Crystal & System & Theory & Remark & Result \\
\hline
amorphous In-Ga-Zn oxide (In:Ga:Zn = 1:4:1) & Ga atom (bonded to 4 O at 1.83 to 1.88 Å), defect-free, quenched sample 1 & r2SCAN & such values missed their lab check; a learned potential made the glass & C_Q(⁷¹Ga) 13.7 MHz; electric field gradient asymmetry parameter 0.51 \\
low-density amorphous structure of InGaZnO4 at 5.53 grams per cubic centimetre & Ga atom (bonded to 4 O; 2.38 Å from the defect) at an O vacancy holding two H (charge +2; as one H on metal and a hydroxyl; the missing O was bonded to 1 Ga and 2 Zn; nearest metals Ga at 2.1 Å, Zn at 2.2 Å, Zn at 2.5 Å, Zn at 3.3 Å and Ga at 3.9 Å) & HSE06 on r²SCAN geometries & such values missed their lab check; a learned potential made the glass; the sign means little, as η is near 1 & C_Q(⁷¹Ga) 12.0 MHz \\